According to PBEsol, a (101)-oriented tetragonal Mn$_{2}$B surface (I4/mcm) (7.9 Å film) (remark: doubtful) has a work function of 4.2 eV. At the HSE12 level, a sheet of BiAs3S6 (P21/m) (1 layer) shows an electron affinity of 4.2 eV. According to r2SCAN, Zr2IrP (P21/m) has a shortest distance between two atoms of 2.509 Å. At the r2SCAN level, a neutral vacancy on the Mo sublattice (VMo) (next to 10 Si) in tetragonal W$_{2}$Mo$_{2}$GeSi$_{7}$ (P4mm) (48-atom cell) shows a density of states within about 0.4 eV of the Fermi level of 0.142 states/eV per atom. At the HISS level, the (110) surface of HfZrAg (I4mm) (11.3 Å film) shows a density of states within about 0.2 eV of the Fermi level of 0.844 states/eV per atom. According to r2SCAN, Nb substituting for Mg (NbMg) in trirutile-type MgBi$_{2}$O$_{6}$ (1 in 4) has a lattice constant a of 4.898 Å, a lattice constant c of 9.964 Å, a mean distance from the doped site to its 6 nearest neighbours of 2.006 Å and a change in volume per atom of 4.431 %. According to vdW-DF-C09, triclinic LuGaB$_{2}$O$_{5}$N (P1) (middle pair) has a net spin moment of the cell of 2 μB and a largest spin moment on one atom of 0.692 μB. According to LDA, tetragonal MoPtPdNi (P4mm) has a density of states within about 0.4 eV of the Fermi level of 0.889 states/eV per atom.